DFT results

Within GGA-PBEsol, FrNa2AsS4 [I-42m] is found to have an elastic constant C13 of 13.46 GPa, an elastic constant C33 of 28.20 GPa, an elastic constant C44 of 5.81 GPa, a Poisson's ratio (Hill average) of 0.329, a longitudinal speed of sound in a polycrystal of 3.169 km/s and a transverse speed of sound in a polycrystal of 1.601 km/s.
Within GGA-PBEsol, a neutral Ru vacancy in LaBiRu2O6 [Imm2] (30-atom cell, from the pure elements) (remark: doubtful) is found to have a defect formation energy of -1.31 eV.
BaAgZn2 [R3m] was studied in GGA-PBEsol, where its density of states within about 0.2 eV of the Fermi level equals 0.582 states/eV per atom, its mean Fermi velocity equals 5.437 10⁵ m/s, its shear modulus (Hill average) equals 15.34 GPa, its Young's modulus (Hill average) equals 41.07 GPa, its elastic constant C11 equals 88.32 GPa and its elastic constant C12 equals 34.99 GPa.
The (10-10) facet of Sc-Pt-Al compound ScPt3Al2 [P63/mmc, #194] (slab thickness = 11.1 Å) was studied in HSE12s, where its work function equals 4.38 eV.
Hf5AlPb2 [I4/mcm] was studied in HSE06 hybrid DFT (remark: doubtful: it includes the strain energy of another functional's geometry), where its energy of formation equals -0.26 eV per atom.
Within MGGAC, Fe substituting for Pt (next to 3 Mg, 5 Pd and 4 Pt) in Mg2Pt3Pd2 [C2/m] (1 in 12) is found to have a density of states within about 0.4 eV of the Fermi level of 0.507 states/eV per atom, a spin polarisation near the Fermi level of -13.78 %, a net spin moment of the cell of 4.198 μB and a largest spin moment on one atom of 3.454 μB.
Within PBEsol+DMFT, copper aluminum nickel oxide (Cu4Al7NiO16) [C2221, #20] (middle pair) is found to have a largest lasting moment of a d shell in the paramagnet of 1.070 μB and a largest instantaneous moment of a d shell of 1.422 μB.
Within SevenNet-0 (machine-learned potential), a neutral lanthanum vacancy defect (13-fold site) in lanthanum indium oxide (La9In3O2) [P-3m1, #164] (28-atom supercell, referenced to the pure elements) is found to have a defect formation energy of 0.07 eV.